Computed values

When scheelite WSrO4 [No. 88] is calculated with HSE06, the cell volume per atom is 14.8 Å^3/atom.
We ran r²SCAN+rVV10 on VAgNa2Se4 [No. 7] and found that its cell volume per atom is 25.0 Å^3/atom.